{"formula": "Y2Cu2S5", "sg": "P4_2/m, no. 84", "xc": "HSE06", "density of states N(E) averaged over approximately EF ± 0.4 eV [states/eV per atom]": 0.244}
{"formula": "Y6As5S", "sg": "C2/m", "xc": "r2SCAN", "density of states N(E) averaged over approximately EF ± 0.4 eV [states/eV per atom]": 0.162}
{"formula": "ScTiPbN", "sg": "P-3m1", "case": "P-3m1 order with 0% unlike pairs", "xc": "optB86b-vdW", "density of states N(E) averaged over approximately EF ± 0.4 eV [states/eV per atom]": 0.505}
{"formula": "Ga6Se3S2", "sg": "R-3m, no. 166", "xc": "r2SCAN", "density of states N(E) averaged over approximately EF ± 0.4 eV [states/eV per atom]": 0.177}
{"formula": "PI5", "sg": "P4/nmm", "case": "at 2 GPa", "xc": "LDA", "remark": "doubtful", "density of states N(E) averaged over approximately EF ± 0.4 eV [states/eV per atom]": 0.699}
{"formula": "TaVTi2Se8", "sg": "P-1", "case": "on the lattice of TaVSn2Se8", "xc": "optB88-vdW", "density of states N(E) averaged over approximately EF ± 0.4 eV [states/eV per atom]": 0.567, "spin polarization ratio near the Fermi energy [%]": 54.77, "largest atomic spin magnetic moment [Bohr magnetons]": 1.934}
{"formula": "La3Ni2Sn7", "sg": "Cmmm, no. 65", "xc": "PBEsol", "density of states N(E) averaged over approximately EF ± 0.4 eV [states/eV per atom]": 0.418}
{"formula": "Mo4PtNi", "sg": "Pm, no. 6", "case": "at the lattice parameters of Ru4PtNi", "xc": "PBEsol", "density of states N(E) averaged over approximately EF ± 0.4 eV [states/eV per atom]": 0.796}
{"formula": "BaCrF6", "sg": "Fm-3m, no. 225", "case": "parallel (FM) spin order", "xc": "LDA", "density of states N(E) averaged over approximately EF ± 0.4 eV [states/eV per atom]": 0.520, "spin polarization ratio near the Fermi energy [%]": 100, "largest atomic spin magnetic moment [Bohr magnetons]": 1.567}
{"formula": "TiTa2VS8", "sg": "P2/m", "case": "on the lattice of HfTa2VS8", "xc": "rVV10", "density of states N(E) averaged over approximately EF ± 0.4 eV [states/eV per atom]": 0.550, "spin polarization ratio near the Fermi energy [%]": 28.79, "largest atomic spin magnetic moment [Bohr magnetons]": 1.454}
{"formula": "Cs2Li4ReO6", "sg": "P-3m1, no. 164", "case": "at the lattice parameters of Cs2Li4UO6", "xc": "PBEsol", "density of states N(E) averaged over approximately EF ± 0.4 eV [states/eV per atom]": 0.348, "spin polarization ratio near the Fermi energy [%]": 56.28}
{"formula": "Ti3O", "sg": "R32, no. 155", "case": "P = 4 GPa", "xc": "PBEsol", "density of states N(E) averaged over approximately EF ± 0.4 eV [states/eV per atom]": 0.705}